rhombohedral Mg2In3 [R-3m, No. 166] by PBEsol => heat of formation -0.08 eV per atom
orthorhombic Ni6Pd2Sn3Sb [Pmm2, No. 25] by LDA (remark: doubtful: it includes the strain energy of another functional's geometry) => heat of formation -0.21 eV per atom